{"compound": "cubic AlBF6", "space_group": "Fm-3m", "system": "(110) surface", "method": "r2SCAN", "remark": "perhaps lowered by a distortion", "γ_surf [J/m^2]": 0.40}
{"compound": "rhombohedral Sr6MgTh6F30", "space_group": "R-3", "system": "(13-41) surface", "method": "r2SCAN+rVV10", "remark": "may be polar", "γ_surf [J/m^2]": 0.65}
{"compound": "Sc3Ni7B2", "space_group": "P63/mmc", "system": "(10-11) surface, no spin", "method": "PBEsol", "γ_surf [J/m^2]": 2.39}
{"compound": "Re2P", "space_group": "Pnma", "system": "(100) surface", "method": "r2SCAN", "γ_surf [J/m^2]": 2.50}
{"compound": "hexagonal La3WO6Cl3", "space_group": "P63/m", "system": "(12-30) surface", "method": "r2SCAN+rVV10", "γ_surf [J/m^2]": 0.79}
{"compound": "hexagonal Rh3Ir", "space_group": "P63/mmc", "system": "(10-10) surface", "method": "r2SCAN", "γ_surf [J/m^2]": 2.29}
{"compound": "tetragonal Ti2MoBe", "space_group": "P4/mmm", "system": "(102) surface", "method": "r2SCAN", "γ_surf [J/m^2]": 2.25}
{"compound": "NaTl3Ag2Mg2Hg2S10", "space_group": "C222", "system": "(100) surface", "method": "r2SCAN", "γ_surf [J/m^2]": 0.37}
{"compound": "rhombohedral GdCu5In", "space_group": "R-3m", "system": "(10-11) surface", "method": "r2SCAN", "γ_surf [J/m^2]": 1.39}
{"compound": "Zr3N4", "space_group": "P21/m", "system": "(001) surface", "method": "r2SCAN", "γ_surf [J/m^2]": 0.81}
{"compound": "KSnP", "space_group": "P63mc", "system": "(10-11) surface", "method": "r2SCAN+rVV10", "remark": "may be polar", "γ_surf [J/m^2]": 0.68}
{"compound": "fluorite-type PtGa2", "space_group": "Fm-3m", "system": "(211) surface", "method": "r2SCAN", "γ_surf [J/m^2]": 1.23}
{"compound": "tetragonal NiPd3", "space_group": "P4/nmm", "system": "(110) surface", "method": "r2SCAN", "γ_surf [J/m^2]": 1.81}
{"compound": "orthorhombic B3AsP2", "space_group": "Cmc21", "system": "(010) surface", "method": "r2SCAN", "γ_surf [J/m^2]": 1.46}
{"compound": "hexagonal TlBi2", "space_group": "P6/mmm", "system": "(11-22) surface", "method": "r2SCAN+rVV10", "γ_surf [J/m^2]": 0.47}
{"compound": "monoclinic LuTi4C2O4", "space_group": "P2/m", "system": "(001) surface", "method": "r2SCAN", "γ_surf [J/m^2]": 1.61}